First-principles data

TiO2 glass, C substituting for O (C_O) | DFT-HSE06 (remark: this method failed its lab check; a learned potential made the glass; the carrier often lies away from the defect) | standard deviation over sites of the transition level above valence band (0/-1): 0.25 eV | standard deviation over sites of the transition level above valence band (-1/-2): 0.32 eV